Calculated properties

When Ti_4/β-Mo$_{2}$N(001) (bare surface) is calculated with DFT (PBEsol) (remark: the same calculation in r2SCAN+rVV10 missed its lab check; reactions weren't searched for, so a lower one may exist), the energy of the configuration with broken surface bonds relative to the lowest-energy intact one is -0.60 eV.
When a 2-atom Al cluster on bare InP(110) is calculated with r2SCAN+rVV10 (remark: this method missed its lab check; reactions weren't searched for, so a lower one may exist), the energy of the configuration with broken surface bonds relative to the lowest-energy intact one is 0.00 eV.
When a supported Ta_3 cluster on bare c-TaN(100) with a distorted substrate is calculated with DFT (PBEsol) (remark: a soft, vacancy-free slab, unlike the real crystal; the same calculation in r2SCAN+rVV10 missed its lab check; reactions weren't searched for, so a lower one may exist), the energy of the configuration with broken surface bonds relative to the lowest-energy intact one is -0.51 eV.
When Mo_5 cluster on 1L-MoS$_{2}$ is calculated with r2SCAN+rVV10 (remark: this method missed its lab check; reactions weren't searched for, so a lower one may exist), the energy of the configuration with broken surface bonds relative to the lowest-energy intact one is -0.86 eV.
We ran r2SCAN+rVV10 on a 2-atom W cluster on TiN(111), with a full layer of F in the places of the next N (remark: an idealized termination; this method missed its lab check; reactions weren't searched for, so a lower one may exist) and found that its energy of the configuration with broken surface bonds relative to the lowest-energy intact one is -4.04 eV.
When a 4-atom In nanocluster on the Si(100)-(2×1) surface whose dimer atoms are each terminated by one H is calculated with r2SCAN+rVV10 (remark: this method missed its lab check; reactions weren't searched for, so a lower one may exist), the energy of the configuration with broken surface bonds relative to the lowest-energy intact one is -0.35 eV.
When a 5-atom Al nanocluster on Ru(0001) with O occupying 25% of the hcp hollows in a (2×2) superstructure is calculated with r2SCAN+rVV10 (remark: the slab's magnetism may be an artefact; this method missed its lab check; reactions weren't searched for, so a lower one may exist), the energy of the configuration with broken surface bonds relative to the lowest-energy intact one is -4.30 eV.
When a 4-atom cluster of tantalum on an α-cristobalite SiO$_{2}$(101) slab terminated with 4.9 single silanols nm⁻² is calculated with r2SCAN+rVV10 (remark: this method missed its lab check; reactions weren't searched for, so a lower one may exist), the energy of the configuration with broken surface bonds relative to the lowest-energy intact one is -4.26 eV.